r²SCAN+rVV10 with HSE06 band edges run on P63/mmc BN(0001) on P63mc GaN(0001)A finished: valence-band edge of BN above that of GaN = 2.20 eV, conduction-band edge of BN above that of GaN = 4.51 eV
r²SCAN+rVV10 run on spinel ZnRh₂O₄(100) on top of tetragonal HgI₂(001) finished: W_sep = 0.979 J m-2, shortest distance across the interface = 2.10 Å, interface dipole = -0.397 eV
r²SCAN+rVV10 run on CsCl-type HoHg(111) on top of monoclinic MnPS₃(001) (remark: this method failed a lab check: work of separation) finished: W_sep = 1.31 J m-2
r²SCAN+rVV10 with HSE06 band edges run on bcc Mo(100)/hexagonal BaNiO₃(101̄0) stack (remark: this method failed a lab check: a barrier's change between two metals on one substrate) finished: Schottky barrier height for electrons = 0.436 eV, Schottky barrier height for holes = 2.76 eV